Task: estimate the rSCAN result for ordered AlP₀.₈₇₅As₀.₁₂₅ [Cm, no. 8] (lattice parameters set to Ga₈P₇As values).
Answer: hole effective mass mh* harmonically averaged over directions 0.241 m0